We ran a collision-limit estimate on PBE0-D3(BJ) on the gas-phase reaction Ni(PMe3)4 → Ni(PMe3)3 + PMe3 (remark: not checked against measurements) and found that its maximum possible log10 k∞ at 200 °C, k∞ in s⁻¹ is 5.4, its maximum possible log10 k∞ at 300 °C, k∞ in s⁻¹ is 8.3 and its maximum possible log10 k∞ at 400 °C, k∞ in s⁻¹ is 10.3.